Simulation summary

crystal, space group, system, functional, remark, result, experimental value
rhombohedral potassium yttrium tetrafluoride, R-3m, -, PBEsol, -, lowest optical phonon at the zone centre (negative if imaginary) 88.93 cm⁻¹, -
MgCoO2, Pmn21, "(100) surface, 4.9 Å film", PBE0, not the ground state; doubtful, ionization potential 5.7 eV, -
monoclinic AlGaInPAs2, Cc, -, PBEsol, -, volume 23 Å³/atom, -
hexagonal Ga2InN3, P63mc, "Mn dopant on a Ga site (site 1 of 2), 1 in 12", revPBE, "doubtful: the moment doesn't fit the electron count, so bands are partly filled on this k-mesh", net spin moment of the cell 3.876 μB; largest spin moment on one atom 3.602 μB, -
orthorhombic AgK2As, Cmcm, -, HSE06, -, calculated band gap 1.7 eV, -
Ga2SeTe, -, freestanding sheet, PW91, doubtful, electron affinity 3.9 eV, -
SnGeBiSb3Se8, -, freestanding sheet, MACE-MPA-0 (machine-learned potential), -, energy of mixing from SnGeBi4Se8 and SnGeSb4Se8 as such sheets 0.341 meV/atom, -
zinc-blende SiGe, -, "(110) facet, 11.7 Å film, hydrogen-capped", PBEsol, -, electron affinity 3.6 eV, -
corundum-type gallia, -, "(0001) facet, 9.1 Å film", PBE+D3(BJ), -, electron affinity 4.2 eV, Ga2O3 (β): electron affinity 4 eV (bulk)
trigonal Ga2SiTe, P3m1, "(11-20) facet, 4.1 Å film", PBE, -, surface energy 0.4 J/m2, -
Hf2CN, P-3m1, "(10-10) surface, 11.0 Å film", r2SCAN, doubtful: it includes the strain energy of another functional's geometry, surface energy 2.7 J/m2, -
monoclinic Zn2GeSnN4, Pc, -, PBE, -, formation energy 0.0 eV/atom, -